An O atom (bonded to 3 In and 1 Zn; 2.84 Å from the defect) at an O vacancy (charge +2; the missing O was bonded to 3 In and 1 Zn; nearest metals Zn at 2.1 Å, In at 2.2 Å, In at 2.3 Å, In at 2.3 Å and Ga at 3.4 Å) in amorphous 10:1:1 indium-gallium-zinc oxide was studied in HSE06 on r2SCAN geometries (remark: such values missed their lab check; a learned potential made the glass), where its quadrupole coupling C_Q of ¹⁷O equals 1.66 MHz.
An O atom (bonded to 1 In, 1 Ga and 1 Zn; 3.27 Å from the defect) at an O vacancy (charge 0; the missing O was bonded to 1 In, 1 Ga and 1 Zn; nearest metals Ga at 1.5 Å, Zn at 1.7 Å, In at 2.3 Å, Zn at 3.0 Å and Zn at 3.2 Å) in amorphous InGaZnO4 of low density (5.24 g/cm³) was studied in r2SCAN (remark: such values missed their lab check; a learned potential made the glass; the structure isn't a minimum in HSE06), where its quadrupole coupling C_Q of ¹⁷O equals 5.01 MHz and its field-gradient asymmetry η equals 0.36.
Within HSE06 on r2SCAN geometries, an O atom (bonded to 1 In, 1 Ga and 1 Zn; 3.51 Å from the defect) at interstitial H (charge -1; as a hydroxyl; nearest metals Zn at 2.3 Å, Zn at 2.6 Å, Zn at 2.6 Å, In at 2.7 Å and Ga at 3.0 Å) in amorphous 5:1:3 indium-gallium-zinc oxide (remark: such values missed their lab check; a learned potential made the glass; it may ionize in a larger cell; metals trap two of the electrons, and in HSE06 such forms are almost never as stable as charge +1) is found to have a quadrupole coupling C_Q of ¹⁷O of 5.52 MHz.
Within r2SCAN, an O atom (bonded to 1 In and 3 Zn; 3.08 Å from the defect) at an O vacancy holding one H (charge -1; as H on metal; the missing O was bonded to 4 Zn; nearest metals Zn at 1.8 Å, Zn at 1.9 Å, Zn at 2.1 Å, Zn at 2.7 Å and Zn at 3.1 Å) in amorphous In-Zn oxide (In:Zn = 1:5) (remark: such values missed their lab check; a learned potential made the glass; it may ionize in a larger cell; metals trap two of the electrons, and in HSE06 such forms are almost never as stable as charge +1) is found to have a quadrupole coupling C_Q of ¹⁷O of 5.71 MHz and a field-gradient asymmetry η of 0.22.
Within r2SCAN, an O atom (bonded to 3 Ga; 3.14 Å from the defect) at an O vacancy holding one H (charge +1; as H on metal; the missing O was bonded to 1 In and 2 Ga; nearest metals Ga at 1.9 Å, In at 2.5 Å, Ga at 2.9 Å, Ga at 2.9 Å and Ga at 3.3 Å) in amorphous 1:4:1 indium-gallium-zinc oxide (remark: such values missed their lab check; a learned potential made the glass) is found to have a quadrupole coupling C_Q of ¹⁷O of 4.93 MHz and a field-gradient asymmetry η of 0.43.
Within HSE06 on r2SCAN geometries, an O atom (bonded to 1 In, 1 Ga and 2 Zn; 3.21 Å from the defect) at an O vacancy holding one H (charge -1; as H on metal; the missing O was bonded to 2 In and 2 Ga; nearest metals In at 1.5 Å, Zn at 1.7 Å, In at 2.3 Å, Ga at 2.8 Å and Ga at 3.7 Å) in amorphous 4:2:3 indium-gallium-zinc oxide (remark: such values missed their lab check; a learned potential made the glass; metals trap two of the electrons, and in HSE06 such forms are almost never as stable as charge +1) is found to have a quadrupole coupling C_Q of ¹⁷O of 3.55 MHz.
Within r2SCAN, an O atom (bonded to 3 In and 1 Zn; 3.76 Å from the defect) at interstitial H (charge -1; as H on metal; nearest metals Zn at 1.7 Å, In at 2.0 Å, In at 2.8 Å, In at 3.0 Å and Zn at 3.1 Å) in amorphous In-Ga-Zn oxide (In:Ga:Zn = 5:1:6) (remark: such values missed their lab check; a learned potential made the glass; usually not the lowest form at this charge) is found to have a quadrupole coupling C_Q of ¹⁷O of -2.47 MHz and a field-gradient asymmetry η of 0.61.
Within r2SCAN, an O atom (bonded to 3 In and 1 Ga; 3.33 Å from the defect) at an O vacancy holding one H (charge +1; as H on metal; the missing O was bonded to 3 In and 1 Ga; nearest metals In at 1.9 Å, In at 2.2 Å, In at 2.6 Å, Ga at 2.7 Å and In at 3.8 Å) in amorphous 3:2:1 indium-gallium-zinc oxide (remark: such values missed their lab check; a learned potential made the glass) is found to have a quadrupole coupling C_Q of ¹⁷O of 1.93 MHz and a field-gradient asymmetry η of 0.59.